First-principles data

Compound & Space group & Functional & Remark & m$_{h}$* (harmonic average over directions) [m_0] \\
\hline
InPO4 & P3121 & r²SCAN & doubtful & 3.514 \\
ordered Ga$_{0.8}$In$_{0.2}$P$_{0.8}$As$_{0.2}$ & R3m & GGA-PBEsol & - & 0.190 \\